Computed values

Mg8Si8SeO23 (space group Pm) / DD-RSH-CAM (remark: doubtful: the cells may differ in a second way, such as a distortion that only some of them made, so their differences needn't come from the stated change) / calculated largest spacing between adjacent energy levels near the Fermi level: 6.929 eV
VHfNbC3 (space group P3m1), (11-20) surface, 4.7 Å film / HSE12s / vacuum work function: 3.90 eV
Mg2OS (space group #59), P-for-S substitution, 1/8 substitution / PBEsol / substitution energy: 3.16 eV
Sc6RuBi2 (space group P-62m), neutral Bi vacancy, 27-atom cell / r²SCAN / average outward movement of the atoms coordinating the defect site: -0.023 Å / largest atomic shift in the host crystal: 0.165 Å
Ta6V7 (space group R-3m), (10-11) surface, 12.8 Å film / r²SCAN / mean density of states in a window of roughly ±0.2 eV centred on EF: 1.043 states/eV per atom
YMnFeSi2 (space group #119) / LDA (remark: doubtful: it includes the strain energy of another functional's geometry) / formation energy from the elements: -0.71 eV per atom
Fe2BiSbO8 (space group #71) / r²SCAN (remark: not the ground state) / cell volume per atom: 11.6 A^3/atom
CeCr2CSi2 (space group #123), neutral Cr vacancy, 24-atom host supercell, chemical potentials taken from the elemental phases / HSE06 (remark: doubtful: it includes the strain energy of another functional's geometry) / formation enthalpy: 1.44 eV
anti-CdI2-type Ta2C, Si-for-C substitution, 1/9 substitution / r²SCAN / mean density of states in a window of roughly ±0.4 eV centred on EF: 0.286 states/eV per atom
Ir2ZnGa (space group #123) / r²SCAN / formation energy from the elements: -0.39 eV per atom
Ba8Pd3P (space group #166), Se-for-P substitution, 1/4 substitution / r²SCAN / lattice constant a: 9.323 Å / cell length c: 22.93 Å / average distance from the impurity site to the 6 nearest atoms: 3.260 Å / atomic volume change ΔΩ/Ω0: 0.061 %
Y2Pd2In (space group P4/mbm), Ni substituting for Pd, 1 in 12 / r²SCAN / substitution energy: 1.12 eV
Hf2Ta2C3 (space group #12), (001) surface plane, 5.3 Å slab / r2SCAN+SOC / mean density of states in a window of roughly ±0.2 eV centred on EF: 0.491 states/eV per atom
WReS3Se (space group Cm), sheet, 2 layers / r²SCAN / mean density of states in a window of roughly ±0.2 eV centred on EF: 0.465 states/eV per atom
SrIn2P2 (space group #166) / PBEsol (remark: doubtful: the gap is so narrow that the bands may be inverted) / conduction-band effective mass: 0.05 m₀
HfZrTi2N4 (space group #166), (11-20) surface plane, 4.7 Å slab / BLYP / vacuum work function: 2.57 eV
Ir3PtGe4 (space group #6), Sb-for-Ge substitution (next to 4 Ir and 2 Pt), 1/16 substitution / r²SCAN / substitution energy: 0.32 eV
Ba6NiCu (space group #163) / r²SCAN / formation energy from the elements: 0.04 eV per atom
BaY2O4 (space group #63), neutral O vacancy (next to 3 Y), 28-atom host supercell, chemical potentials taken from the elemental phases / LDA (remark: doubtful: it includes the strain energy of another functional's geometry) / formation enthalpy: 7.39 eV
NbW3Se6Te2 (space group #156), Bi-for-Te substitution (site 1 of 2), 1/6 substitution / r²SCAN (remark: doubtful: the average over energy may be far from the value at the Fermi level itself, and can even change the other way) / mean density of states in a window of roughly ±0.4 eV centred on EF: 0.400 states/eV per atom
L12 VRh3, W-for-vanadium substitution, 1/8 substitution / LDA / mean density of states in a window of roughly ±0.4 eV centred on EF: 0.763 states/eV per atom
Ca2MnBr6 (space group #12) / HSE06 (remark: doubtful: it includes the strain energy of another functional's geometry) / formation energy from the elements: -1.96 eV per atom
CdVO3 (space group #62), (100) surface plane, 7.1 Å slab / PBEsol / magnetization M: 0.20 μB per atom
CrCo5 (space group Cm), (010) surface, 4.9 Å film / vdW-DF2 (remark: doubtful: it includes the strain energy of another functional's geometry) / surface energy σ: 2.16 J/m²
AuPd2InSn2 (space group P-3m1) / optB88-vdW / mean density of states in a window of roughly ±0.2 eV centred on EF: 0.397 states/eV per atom
Zn2TiO4 (space group #74), neutral Zn vacancy (4-fold site), 28-atom host supercell, chemical potentials taken from the elemental phases / vdW-DF-C09 (remark: doubtful: it includes the strain energy of another functional's geometry) / formation enthalpy: 5.86 eV
CrCo5As (space group P4/mmm), Ni substituting for Co (12-fold site), 1 in 20 / PBEsol+DMFT / maximum dynamically screened moment of a d shell in the paramagnetic state: 0.521 Bohr magnetons / maximum equal-time d-shell moment: 2.118 Bohr magnetons
Sc6PtSeS (space group #174) / HSE06 / calculated energy band gap: 0.00 eV
AgBiOSe (space group #129) / PBEsol / bulk modulus: 84 GPa
Ta2Nb2MoP5 (space group #187), Bi-for-Ta substitution, 1/6 substitution / r2SCAN+SOC / substitution energy: 6.06 eV
SrMn2Sb2 (space group #164), Si-for-Sb substitution, 1/12 substitution / GAM (remark: doubtful: it includes the strain energy of another functional's geometry) / substitution energy: 1.04 eV
PtCu3Zn4 (space group #51), Ga-for-Zn substitution (site 2 of 2), 1/16 substitution / AM05 / mean density of states in a window of roughly ±0.4 eV centred on EF: 0.290 states/eV per atom